Computed values

## C40 titanium disilicide(11-20) surface, 6.2 Å film
HSE06 results
D(E) averaged from about 0.2 eV below to about 0.2 eV above EF: 0.447 states/eV per atom

## SrSm2Al2O7 (I4/mmm)
LDA+U results
maximum site-projected spin moment: 5.079 μB

## CdSb2 (I4122), neutral native Cd interstitial (Cd_i), 24-atom cell, Cd-rich
HSE06 results
remark: doubtful: it includes the strain energy of another functional's geometry
formation energy E_f: 1.0 eV

## Ag3Cu(110) surface (P4/mmm), 4.0 Å film
PBEsol results
E_surf: 1.2 J/m^2

## SnAg2InBi (P3m1)
HSE06 results
D(E) averaged from about 0.4 eV below to about 0.4 eV above EF: 0.330 states/eV per atom

## HgZn2S3 (R3), neutral Zn on the Hg site (ZnHg) (site 1 of 2), 24-atom cell
HSE06 results
computed widest DOS gap near the Fermi level EF: 2.174 eV
computed highest occupied to lowest unoccupied eigenvalue gap: 2.174 eV

## Ti3Ir2NiInAl2(010) surface (Amm2), 12.5 Å film
r2SCAN+rVV10 results
workfunction: 4.4 eV

## Ba2ZrCrO6 (I4/mmm), neutral native Cr interstitial (Cr_i), 30-atom cell
r²SCAN results
remark: doubtful
maximum site-projected spin moment: 2.975 μB